DFT results

According to r²SCAN ΔSCF, a metal with a share of the trapped electrons at interstitial H (charge -1; with two electrons trapped on metals) in amorphous In-Ga-Zn-O (In:Ga:Zn = 2:1:1) (remark: not checked against measurements; a learned potential made the glass; most sites may ionize in a larger cell; some sites aren't minima in HSE06; most sites include a lasting rearrangement of the glass; most sites are probably less stable than at charge +1) has an In 3d binding energy shift scatter (1σ, 45 sites where the selected atom is In) of 0.29 eV.